Q: What does r²SCAN+rVV10 give for the interface between Zr(0001) and LaOCl(001)?
A: The interface distance d_int is 1.91 Å.

Q: What does HSE06 hybrid DFT give for (010)-oriented ZrSi₂ contact on (001)-oriented silicon, with boron substituted for silicon at the interface (areal density 1.69 × 10¹⁴ cm⁻²) (remark: a lone dopant may differ; an idealized interface; the same calculation in r2SCAN failed its lab check)?
A: The dopant-induced shift of the electron Schottky barrier is 0.35 eV.